At the r2SCAN meta-GGA level, Se on P's site next to a vacancy of In in zinc-blende InP in F-43m (charge -2, atom: In with 3 P at 2.55 to 2.56 Å and 1 Se at 2.65 Å, 2.6 Å from the defect) shows a ground-state q_Bader(In) of 0.85 e and a change in In Bader charge relative to the perfect crystal of 0.03 e.
At the r2SCAN on r2SCAN+rVV10 geometries level, an In atom (in C2H6In; bonded to 2 C, and to 2 O of the surface) of the adsorbed product of the step O-H* + InMe3 → O-InMe2* + CH4 on hydroxylated wurtzite ZnO(10-10), with 3.0 terminal OH, 3.0 bridging OH and 3.0 H2O per nm² (coverage 0.75 per nm²) (remark: the product may have lower forms) shows a Bader atomic charge q(In) in the electronic ground state of 1.42 e, a final-state Bader charge of In, including the core-hole charge of 1.82 e and a core-hole-induced increase in the adsorbate's Bader electron count (overestimates CT) of 0.22.